Within LDA, ScPbIO6 (space group P312) is found to have a formation energy from the elements of -1.7 eV atom⁻¹.

cadmium bismuth sulfide (CdBi2S4) (space group C2/m) was studied in MACE-MPA-0 (machine-learned potential), where its formation energy from the elements equals -0.4 eV atom⁻¹.

calcium rhodium germanide (CaRh3Ge2) (space group P6/mmm) was studied in HSE, where its formation energy from the elements equals -0.9 eV atom⁻¹.

Within rev-vdW-DF2, CdGeAl2O5 (space group P3m1) is found to have a formation energy from the elements of -2.0 eV atom⁻¹.

intermetallic TaZrAl4 (space group F-43m) was studied in LDA, where its formation energy from the elements equals -0.4 eV atom⁻¹.

Fe4MnCoPt4Ni2 (space group P4mm) was studied in PET-OMat-S (machine-learned potential), where its formation energy from the elements equals -0.1 eV atom⁻¹.

intermetallic CoCuAl6 (space group P-6m2) was studied in LDA (remark: doubtful: it includes the strain energy of another functional's geometry), where its formation energy from the elements equals -0.2 eV atom⁻¹.

Within r²SCAN, Cd6S2SeTe3 (space group C2/m) is found to have a formation energy from the elements of -0.5 eV atom⁻¹.

chalcopyrite-type zinc tin antimonide was studied in r2SCAN-L (remark: doubtful: it includes the strain energy of another functional's geometry), where its formation energy from the elements equals -0.1 eV atom⁻¹.

Within r²SCAN, cadmium indium aluminum selenide (CdInAlSe4) (space group I-4) is found to have a formation energy from the elements of -0.9 eV atom⁻¹.

intermetallic MgY2Zn2Cd2 (space group P-1) (ordered P-1 structure with 29% unlike-atom pairs) was studied in r²SCAN, where its formation energy from the elements equals -0.3 eV atom⁻¹.

Within PET-OMat-S (machine-learned potential), intermetallic Ru4Ag2CuNi5 (space group Cm) (ordered Cm structure with 33% unlike-atom pairs) is found to have a formation energy from the elements of 0.4 eV atom⁻¹.